First-principles data

According to r2SCAN+rVV10, antipolar orthorhombic (Pbca) ZrO2 with uncompensated vacancies on 3.12% of the O sites (clamped to the polar phase's (001) plane at +2% biaxial strain, in its own lowest orientation, Zr32O62 cell) has a mean Bader charge of Zr of 2.61 e and a mean Bader charge of O of -1.35 e.